First-principles data

Task: estimate the PET-OMAD-S (machine-learned potential) result for a neutral W-on-Ta antisite (site 1 of 2) in Ta2WMoS8 in P3m1 (48-atom cell, from the pure elements) (remark: doubtful: it includes the strain energy of another functional's geometry).
Answer: E_f 0.59 eV

Task: estimate the r²SCAN+SOC result for a neutral N interstitial defect in monoclinic Au8CuGe2 in C2/m (33-atom cell, from the pure elements) (remark: doubtful: it includes the strain energy of another functional's geometry).
Answer: E_f 1.96 eV

Q: What does BEEF-vdW give for a neutral vacant O site (next to 2 Mn and 1 Pd) in monoclinic MnPdO4 in P2_1/c (36-atom cell, from the pure elements) (remark: doubtful: it includes the strain energy of another functional's geometry)?
A: The E_f is 1.78 eV.

Q: What does PBEsol give for a neutral Ga interstitial in monoclinic Y3Ru3Ga8 in C2/m (28-atom cell, from the pure elements)?
A: The E_f is 1.39 eV.

Task: estimate the HSE06 result for a neutral N vacancy in CdHgC4N4S4 in P1 (28-atom cell, from the pure elements) (remark: doubtful: it includes the strain energy of another functional's geometry).
Answer: E_f 2.71 eV

Task: estimate the LDA result for a neutral Ge-on-Si antisite (next to 2 Ge and 2 Si) in SnGeSi4 in I-4m2 (30-atom cell, from the pure elements) (remark: doubtful: it includes the strain energy of another functional's geometry).
Answer: E_f -0.07 eV

Q: What does HSE06+D3(BJ) give for a neutral S-on-Sn antisite defect (site 1 of 3) in trigonal TiSn3NbS10 in P3m1 (45-atom cell, from the pure elements) (remark: doubtful: it includes the strain energy of another functional's geometry)?
A: The E_f is 3.40 eV.

Task: estimate the GAM result for a neutral vacant Sb site (site 5 of 6) in a sheet of Sb6S4Se2Te3 (30-atom cell, from the pure elements) (remark: doubtful: it includes the strain energy of another functional's geometry).
Answer: E_f 1.04 eV

Task: estimate the r²SCAN+rVV10 result for a neutral Ge-on-Ni antisite defect in hexagonal Ni3Ge in P6_3/mmc (24-atom cell, Ni-rich).
Answer: E_f 1.65 eV

Q: What does r²SCAN+rVV10 give for a neutral Fe vacancy in Ta2RuFe3 in P63/mmc (36-atom cell, from the pure elements) (remark: doubtful: it includes the strain energy of another functional's geometry)?
A: The E_f is 2.10 eV.

Task: estimate the PBEsol result for a neutral vacant Cs site in rhombohedral CsCrTe2 in R3m (28-atom cell, from the pure elements).
Answer: E_f 1.43 eV

Task: estimate the PBEsol result for a neutral Zn vacancy (site 2 of 3) in Mg3Cd2Zn3S8 in Pm (32-atom cell, from the pure elements) (remark: doubtful: the cell, or its vacuum, may be too small for this result).
Answer: E_f 3.46 eV

Task: estimate the r²SCAN result for a neutral As vacancy (site 1 of 4) in In2GaAs2Sb in Pmm2 (24-atom cell, from the pure elements).
Answer: E_f 2.72 eV

Task: estimate the r²SCAN-L result for a neutral S interstitial in trigonal TiSn3S6Se2 in P-3m1 (36-atom cell, from the pure elements) (remark: doubtful: it includes the strain energy of another functional's geometry).
Answer: E_f 1.67 eV

Q: What does PET-OMat-S (machine-learned potential) give for a neutral Cu vacancy (8-fold site) in AgCu2Al in P4mm (32-atom cell, from the pure elements)?
A: The E_f is 0.70 eV.

Task: estimate the PET-OMat-S (machine-learned potential) result for a neutral vacant Ca site in monoclinic CaPdAs2 in P2_1/m (32-atom cell, from the pure elements).
Answer: E_f 3.10 eV

Task: estimate the r²SCAN result for a neutral vacant Se site in orthorhombic BaAl2S2Se2 in Cccm (42-atom cell, from the pure elements).
Answer: E_f 3.66 eV

Q: What does PET-OMAD-S (machine-learned potential) give for a neutral Ga-on-Ru antisite in Ru2PtGa3 in P4/mmm (24-atom cell, from the pure elements)?
A: The E_f is 1.12 eV.

Task: estimate the PBEsol result for a neutral Si vacancy (site 2 of 6) in Si8CGe7 in Pmm2 (32-atom cell, from the pure elements).
Answer: E_f 2.02 eV

Q: What does r²SCAN+D3(BJ)-ATM give for a neutral vacant Se site (site 4 of 4) in trigonal SnPt2S2Se4 in P3m1 (36-atom cell, from the pure elements) (remark: doubtful: it includes the strain energy of another functional's geometry)?
A: The E_f is 2.05 eV.

Q: What does r²SCAN give for a neutral Sr interstitial in SrSn2Se3 in P-3m1 (24-atom cell, from the pure elements)?
A: The E_f is -1.18 eV.

Task: estimate the rVV10 result for a neutral Te vacancy (site 3 of 7) in Nb3WSeTe7 in Cm (36-atom cell, from the pure elements).
Answer: E_f 2.31 eV

Task: estimate the r²SCAN result for a neutral O interstitial defect in trigonal Zr5TiN6 in P-3m1 (36-atom cell, from the pure elements).
Answer: E_f -0.67 eV

Task: estimate the LDA result for a neutral Al vacancy (next to 3 As and 1 P) in InAlPAs in P1 (32-atom cell, from the pure elements) (remark: doubtful: it includes the strain energy of another functional's geometry).
Answer: E_f 4.21 eV

Q: What does PBEsol give for a neutral Se-on-Hg antisite (site 2 of 2) in Hg2Zn3Se5 in Cm (30-atom cell, from the pure elements)?
A: The E_f is 1.45 eV.

Q: What does SevenNet-l3i5 (machine-learned potential) give for a neutral Li interstitial defect in trigonal ZrSnPt2S8 in P3m1 (36-atom cell, from the pure elements) (remark: doubtful: it includes the strain energy of another functional's geometry)?
A: The E_f is -1.94 eV.

Task: estimate the HSE06 result for a neutral vacant Si site (site 5 of 5) in orthorhombic Si4C in Imm2 (30-atom cell, C-rich) (remark: doubtful: it includes the strain energy of another functional's geometry).
Answer: E_f 2.98 eV

Q: What does r²SCAN give for a neutral vacant Te site in a sheet of TeSe2 (36-atom cell, Se-rich) (remark: doubtful)?
A: The E_f is 3.00 eV.

Task: estimate the LDA result for a neutral Ge interstitial in monoclinic Ge7Si3C4 in Cm (42-atom cell, from the pure elements) (remark: doubtful: it includes the strain energy of another functional's geometry).
Answer: E_f 1.49 eV

Task: estimate the r²SCAN result for a neutral C interstitial defect in hexagonal LaRh3Ga2 in P6/mmm (36-atom cell, from the pure elements).
Answer: E_f 1.69 eV

Q: What does AM05 give for a neutral vacant Mg site (site 2 of 2) in trigonal Mg4SnSiO8 in P3m1 (42-atom cell, from the pure elements) (remark: doubtful: it includes the strain energy of another functional's geometry)?
A: The E_f is 10.16 eV.

Q: What does TM give for a neutral vacant Al site (site 1 of 2) in monoclinic MgAl4O7 in C2/c (48-atom cell, from the pure elements) (remark: doubtful: it includes the strain energy of another functional's geometry)?
A: The E_f is 12.00 eV.